First-principles data

NH₂/NH-terminated amorphous Si₃N₄ (4.3 NH₂/nm², 4.3 NH/nm²), reaction N-H* + RuCpEt(CO)2 → N-RuEt(CO)2* + CpH (RuCpEt(CO)2 = dicarbonyl(cyclopentadienyl)(ethyl)ruthenium) at a full inhibitor layer of acetic acid (bound by AcOH + NH2* → C2H3O2* + NH3; 4.3 per nm²), 1.16 nm² cell, gas at 10 Pa by transition-state theory on optB88-vdW//r2SCAN+rVV10 (remark: not checked against measurements; its edge-sharing tetrahedra may be unusually reactive; one patch of a glass that a learned potential made; the slab has a lower form; with estimated vibrations) => log10 of the site-normalized net reaction rate in s⁻¹ at 150 °C, with competing channels neglected -22.5, log10 of the site-normalized net reaction rate in s⁻¹ at 250 °C, with competing channels neglected -18.5, log10 of the site-normalized net reaction rate in s⁻¹ at 350 °C, with competing channels neglected -15.8
amorphous SiO₂ surface bearing 4.1 OH groups per nm², reaction [C2H3O2]* + Ru(EtCp)(dmpd) → dmpd* + [C2H3O2]Ru(EtCp) (Ru(EtCp)(dmpd) = (2,4-dimethylpentadienyl)(ethylcyclopentadienyl)ruthenium) at a full inhibitor layer of acetic acid (bound by AcOH + OH* → C2H3O2* + H2O; 3.4 per nm²), less one molecule per cell,, 1.45 nm² cell, gas at 10 Pa by transition-state theory on HSE06-D3(BJ)//r2SCAN+rVV10 (remark: not checked against measurements; a higher saddle may lie on the way; from a constrained structure, not a true saddle; one patch of a glass that a learned potential made; the slab has a lower form; with estimated vibrations) => log10 of the site-normalized net reaction rate in s⁻¹ at 150 °C, with competing channels neglected -45.9, log10 of the site-normalized net reaction rate in s⁻¹ at 250 °C, with competing channels neglected -37.4, log10 of the site-normalized net reaction rate in s⁻¹ at 350 °C, with competing channels neglected -31.6
clean (0001) surface of ruthenium, reaction Ru(EtCp)2 → C14H17Ru* + H* (by C-H scission; Ru(EtCp)2 = bis(ethylcyclopentadienyl)ruthenium) at a full inhibitor layer of 2,2,6,6-tetramethyl-3,5-heptanedione (enol) (bound by Hthd → C11H19O2* + ½ H2; 1.9 per nm²), 1.57 nm² cell, gas at 10 Pa by transition-state theory on optB88-vdW//r2SCAN+rVV10 (remark: not checked against measurements; an unconfirmed saddle; assumes that the H is carried off; with estimated vibrations) => log10 of the site-normalized net reaction rate in s⁻¹ at 150 °C, with competing channels neglected -11.1, log10 of the site-normalized net reaction rate in s⁻¹ at 250 °C, with competing channels neglected -9.3, log10 of the site-normalized net reaction rate in s⁻¹ at 350 °C, with competing channels neglected -8.1
amorphous HfO₂ surface bearing 6.7 OH groups per nm², reaction C4H12NSi* + H2O → C4H13NOSi + H* at a full inhibitor layer of bis(dimethylamino)dimethylsilane (bound by SiMe2(NMe2)2 + H* → SiC4H12N* + C2H7N; 1.7 per nm²), 1.19 nm² cell, gas at 10 Pa by transition-state theory on rev-vdW-DF2//r2SCAN+rVV10 (remark: r2SCAN+rVV10 missed its lab check on layers' densities and losses; one patch of a glass that a learned potential made; the saddle covers only part of the step; with estimated vibrations) => log10 of the site-normalized net reaction rate in s⁻¹ at 150 °C, with competing channels neglected -10.7, log10 of the site-normalized net reaction rate in s⁻¹ at 250 °C, with competing channels neglected -8.5, log10 of the site-normalized net reaction rate in s⁻¹ at 350 °C, with competing channels neglected -7.0, log10 of the site-normalized net reaction rate in s⁻¹ at 450 °C, with competing channels neglected -5.9